Calculated properties

DFT-PBEsol gives Sr4SiGeO8 (F222) an electron effective mass m* of 0.41 m_0.
BLYP gives trigonal Sc₂HfIr₂ (P3̄m1) a mean atomic volume of 21 Å3/atom.
GLLB-SC gives hexagonal MgPbSSe (P6̄m2) an electron effective mass m* of 0.70 m_0.
revTPSS predicts that Pd8SnGe (C2/m) has a density of states within about 0.4 eV of the Fermi energy of 0.503 states/eV per atom.
DFT-r2SCAN gives monoclinic Ba₄RhAsBr₂ (P2/m) an electron effective mass m* of 0.52 m_0.
DFT-HSE06 gives tetragonal ZrIr₂Zn (P4/mmm) (+1.5% biaxial strain in the (110) plane) a density of states within about 0.2 eV of the Fermi energy of 0.175 states/eV per atom, a ⟨vF⟩ of 5.552 10⁵ m/s, a total energy per atom referenced to zero strain of 8.898 meV per atom and a mean biaxial stress (tension positive) of 5.919 GPa.
MACE-MPA-0 (machine-learned potential) gives tetragonal MnPt₈ (I4/mmm) a mean atomic volume of 15 Å3/atom.
MACE-MPA-0 (machine-learned potential) gives trigonal MgZn₂S₃ (P3̄m1) an E_form of -0.8 eV atom⁻¹.